Calculated properties

YInN2 (R-3m); PET-MAD-S 1.6+D3(BJ) (machine-learned potential); relative energy E$_{rel}$ (reference: P$\bar{3}$m1 ordering): -28.39 meV/atom
Sc$_2$Ge$_2$Te$_5$ (#156), P3m1 chemical order, 36% hetero-pairs; PET-MAD-S 1.6 (machine-learned potential) (remark: doubtful: it includes the strain energy of another functional's geometry); relative energy E$_{rel}$ (reference: P$\bar{3}$m1 ordering): 4.803 meV/atom